Computed values

gas-phase reaction GeCl3(hfac) → GeCl3 + hfac, hfac: hexafluoroacetylacetonato; a collision-limit estimate on ωB97M(2)//PBE0-D3(BJ) (remark: not checked against measurements); log10 of an upper bound on the high-pressure rate constant in s⁻¹ (200 °C): -12.5; log10 of an upper bound on the high-pressure rate constant in s⁻¹ (300 °C): -6.7; log10 of an upper bound on the high-pressure rate constant in s⁻¹ (400 °C): -2.6
gas-phase reaction InMe3(OH2) → InMe3 + H2O; a collision-limit estimate on PBE0-D3(BJ) (remark: not checked against measurements; at the collision or kT/h limit); log10 of an upper bound on the high-pressure rate constant in s⁻¹ (300 °C): 13.1; log10 of an upper bound on the high-pressure rate constant in s⁻¹ (400 °C): 13.1
the gas-phase reaction Fe(CO)4(CNMe) → Fe(CO)3(CNMe) + CO, CNMe: methyl isocyanide; a collision-limit estimate on r²SCAN-D4//PBE0-D3(BJ) (remark: not checked against measurements; a ground state's spin is unsure); log10 of an upper bound on the high-pressure rate constant in s⁻¹ (200 °C): 0.0; log10 of an upper bound on the high-pressure rate constant in s⁻¹ (300 °C): 3.5; log10 of an upper bound on the high-pressure rate constant in s⁻¹ (400 °C): 6.0
gas-phase reaction SiHMe(OEt)2 → SiMe(OEt)2 + H; a collision-limit estimate on ωB97M(2)//PBE0-D3(BJ) (remark: not checked against measurements); log10 of an upper bound on the high-pressure rate constant in s⁻¹ (200 °C): -27.4; log10 of an upper bound on the high-pressure rate constant in s⁻¹ (300 °C): -19.7; log10 of an upper bound on the high-pressure rate constant in s⁻¹ (400 °C): -14.2
gas-phase reaction Sn(SiH3)4 → Sn(SiH3)3 + SiH3; a collision-limit estimate on ωB97M-V//PBE0-D3(BJ) (remark: not checked against measurements); log10 of an upper bound on the high-pressure rate constant in s⁻¹ (200 °C): -10.4; log10 of an upper bound on the high-pressure rate constant in s⁻¹ (300 °C): -5.3; log10 of an upper bound on the high-pressure rate constant in s⁻¹ (400 °C): -1.6
gas-phase reaction Sc(NiPr2)3 → Sc(NiPr2)2 + NiPr2; a collision-limit estimate on PBE0-D3(BJ) (remark: not checked against measurements); log10 of an upper bound on the high-pressure rate constant in s⁻¹ (200 °C): -18.2; log10 of an upper bound on the high-pressure rate constant in s⁻¹ (300 °C): -11.3; log10 of an upper bound on the high-pressure rate constant in s⁻¹ (400 °C): -6.4
gas-phase reaction Zn(nPr)Cl → ZnCl + nPr; a collision-limit estimate on ωB97M(2)//PBE0-D3(BJ) (remark: not checked against measurements); log10 of an upper bound on the high-pressure rate constant in s⁻¹ (200 °C): -14.4; log10 of an upper bound on the high-pressure rate constant in s⁻¹ (300 °C): -8.7; log10 of an upper bound on the high-pressure rate constant in s⁻¹ (400 °C): -4.6
gas-phase reaction CH2Br2 → CHBr2 + H; a collision-limit estimate on PBE0-D3(BJ) (remark: not checked against measurements); log10 of an upper bound on the high-pressure rate constant in s⁻¹ (200 °C): -25.8; log10 of an upper bound on the high-pressure rate constant in s⁻¹ (300 °C): -18.2; log10 of an upper bound on the high-pressure rate constant in s⁻¹ (400 °C): -12.9
gas-phase reaction CuCp(C2Me2) → CuCp + butyne, C2Me2: 2-butyne, butyne: 2-butyne; a collision-limit estimate on PBE0-D3(BJ) (remark: not checked against measurements); log10 of an upper bound on the high-pressure rate constant in s⁻¹ (200 °C): -1.9; log10 of an upper bound on the high-pressure rate constant in s⁻¹ (300 °C): 1.4; log10 of an upper bound on the high-pressure rate constant in s⁻¹ (400 °C): 3.7
the gas-phase reaction TiF(OMe)3 → Ti(OMe)3 + F; a collision-limit estimate on PBE0-D3(BJ) (remark: not checked against measurements); log10 of an upper bound on the high-pressure rate constant in s⁻¹ (200 °C): -41.9; log10 of an upper bound on the high-pressure rate constant in s⁻¹ (300 °C): -31.2; log10 of an upper bound on the high-pressure rate constant in s⁻¹ (400 °C): -23.7
gas-phase reaction Al(NEtMe)3 → Al(NEtMe)2 + NEtMe; a collision-limit estimate on PBE0-D3(BJ) (remark: not checked against measurements); log10 of an upper bound on the high-pressure rate constant in s⁻¹ (200 °C): -19.4; log10 of an upper bound on the high-pressure rate constant in s⁻¹ (300 °C): -12.5; log10 of an upper bound on the high-pressure rate constant in s⁻¹ (400 °C): -7.6
gas-phase reaction VF → V + F; a collision-limit estimate on r²SCAN-D4//PBE0-D3(BJ) (remark: not checked against measurements; a ground state's spin is unsure); log10 of an upper bound on the high-pressure rate constant in s⁻¹ (200 °C): -51.5; log10 of an upper bound on the high-pressure rate constant in s⁻¹ (300 °C): -39.9; log10 of an upper bound on the high-pressure rate constant in s⁻¹ (400 °C): -31.7
gas-phase reaction P(OtBu)3 → P(OtBu)2 + OtBu; a collision-limit estimate on CCSD(T)//PBE0-D3(BJ) (remark: not checked against measurements); log10 of an upper bound on the high-pressure rate constant in s⁻¹ (200 °C): -21.7; log10 of an upper bound on the high-pressure rate constant in s⁻¹ (300 °C): -14.3; log10 of an upper bound on the high-pressure rate constant in s⁻¹ (400 °C): -9.0
gas-phase reaction In(CH2Ph)Cl2 → InCl2 + CH2Ph; a collision-limit estimate on CCSD(T)//PBE0-D3(BJ) (remark: not checked against measurements); log10 of an upper bound on the high-pressure rate constant in s⁻¹ (200 °C): -4.5; log10 of an upper bound on the high-pressure rate constant in s⁻¹ (300 °C): -0.3; log10 of an upper bound on the high-pressure rate constant in s⁻¹ (400 °C): 2.7
gas-phase reaction Co(MeCp)2 → Co(MeCp) + MeCp; a collision-limit estimate on CCSD(T)//PBE0-D3(BJ) (remark: not checked against measurements; a ground state's spin is unsure; a large T1 diagnostic; the program warned about an electronic state); log10 of an upper bound on the high-pressure rate constant in s⁻¹ (200 °C): -27.4; log10 of an upper bound on the high-pressure rate constant in s⁻¹ (300 °C): -19.1; log10 of an upper bound on the high-pressure rate constant in s⁻¹ (400 °C): -13.2
the gas-phase reaction Si(allyl)F3 → SiF3 + allyl; a collision-limit estimate on ωB97M-V//PBE0-D3(BJ) (remark: not checked against measurements); log10 of an upper bound on the high-pressure rate constant in s⁻¹ (200 °C): -20.8; log10 of an upper bound on the high-pressure rate constant in s⁻¹ (300 °C): -13.9; log10 of an upper bound on the high-pressure rate constant in s⁻¹ (400 °C): -9.1
the gas-phase reaction Ti(CF3)(OMe)3 → Ti(CF3)(OMe)2 + OMe; a collision-limit estimate on ωB97M(2)//PBE0-D3(BJ) (remark: not checked against measurements; a species has a lower, rearranged form); log10 of an upper bound on the high-pressure rate constant in s⁻¹ (200 °C): -25.6; log10 of an upper bound on the high-pressure rate constant in s⁻¹ (300 °C): -17.6; log10 of an upper bound on the high-pressure rate constant in s⁻¹ (400 °C): -12.1
gas-phase reaction ZrF4(NH2Me) → ZrF4 + MeNH2; a collision-limit estimate on PBE0-D3(BJ) (remark: not checked against measurements); log10 of an upper bound on the high-pressure rate constant in s⁻¹ (200 °C): 6.5; log10 of an upper bound on the high-pressure rate constant in s⁻¹ (300 °C): 8.4; log10 of an upper bound on the high-pressure rate constant in s⁻¹ (400 °C): 9.8
the gas-phase reaction SnF4(NCMe) → SnF4 + MeCN, NCMe: acetonitrile; a collision-limit estimate on PBE0-D3(BJ) (remark: not checked against measurements); log10 of an upper bound on the high-pressure rate constant in s⁻¹ (200 °C): 9.1; log10 of an upper bound on the high-pressure rate constant in s⁻¹ (300 °C): 10.5; log10 of an upper bound on the high-pressure rate constant in s⁻¹ (400 °C): 11.5
the gas-phase reaction IrCp(CO)(N2) → IrCp(CO) + N2; a collision-limit estimate on r²SCAN-D4//PBE0-D3(BJ) (remark: not checked against measurements; a ground state's spin is unsure); log10 of an upper bound on the high-pressure rate constant in s⁻¹ (200 °C): 2.2; log10 of an upper bound on the high-pressure rate constant in s⁻¹ (300 °C): 4.9; log10 of an upper bound on the high-pressure rate constant in s⁻¹ (400 °C): 6.8
the gas-phase reaction Ba(NEt2)2 → Ba(NEt2) + NEt2; a collision-limit estimate on ωB97M(2)//PBE0-D3(BJ) (remark: not checked against measurements); log10 of an upper bound on the high-pressure rate constant in s⁻¹ (200 °C): -9.2; log10 of an upper bound on the high-pressure rate constant in s⁻¹ (300 °C): -4.1; log10 of an upper bound on the high-pressure rate constant in s⁻¹ (400 °C): -0.6
gas-phase reaction SiCl2(NH3) → SiCl2 + NH3; a collision-limit estimate on ωB97M-V//PBE0-D3(BJ) (remark: not checked against measurements); log10 of an upper bound on the high-pressure rate constant in s⁻¹ (200 °C): 7.8; log10 of an upper bound on the high-pressure rate constant in s⁻¹ (300 °C): 9.4; log10 of an upper bound on the high-pressure rate constant in s⁻¹ (400 °C): 10.5
gas-phase reaction Rh(thd)(cod) → Rh(thd) + cod, cod: 1,5-cyclooctadiene, thd: 2,2,6,6-tetramethyl-3,5-heptanedionato; a collision-limit estimate on r²SCAN-D4//PBE0-D3(BJ) (remark: not checked against measurements; the functionals disagree widely; a ground state's spin is unsure; the program warned about an electronic state); log10 of an upper bound on the high-pressure rate constant in s⁻¹ (200 °C): -23.1; log10 of an upper bound on the high-pressure rate constant in s⁻¹ (300 °C): -15.4; log10 of an upper bound on the high-pressure rate constant in s⁻¹ (400 °C): -10.0
gas-phase reaction GeMe3Et → GeMe2Et + Me; a collision-limit estimate on CCSD(T)//PBE0-D3(BJ) (remark: not checked against measurements); log10 of an upper bound on the high-pressure rate constant in s⁻¹ (200 °C): -18.6; log10 of an upper bound on the high-pressure rate constant in s⁻¹ (300 °C): -12.1; log10 of an upper bound on the high-pressure rate constant in s⁻¹ (400 °C): -7.6